When Li3V5O8 (P2/m) is calculated with r2SCAN+U, the cell volume per atom is 9 Å^3/atom.
When tetragonal NaMn₄O₈ (I4/m) is calculated with r²SCAN, the cell volume per atom is 10 Å^3/atom.